According to r²SCAN+rVV10, C<sub>12</sub>H<sub>12</sub>GdNaO<sub>12</sub> in C222<sub>1</sub>, no. 20 has a Gd magnetic moment of 6.87 Bohr magnetons.
At the DFT-r2SCAN level, Co<sub>2</sub>Rh<sub>3</sub>Ir<sub>3</sub> in Immm, no. 71 shows a Co magnetic moment of 2.06 Bohr magnetons.
According to DFT-r2SCAN, Ag4PaF10 in I4/m has an Ag magnetic moment of 0.18 Bohr magnetons.
According to DFT-r2SCAN, Na<sub>2</sub>Cr<sub>2</sub>AsS<sub>6</sub> in C2/m, no. 12 has a Cr magnetic moment of 2.65 Bohr magnetons and an As magnetic moment of -0.05 Bohr magnetons.